[DFT (LDA)] TiMo2Si3Ge3 (C2) (remark: doubtful: it includes the strain energy of another functional's geometry): TiMo2Ge6–TiMo2Si6 mixing energy (C222 endmembers as reference) = 24.80 meV per atom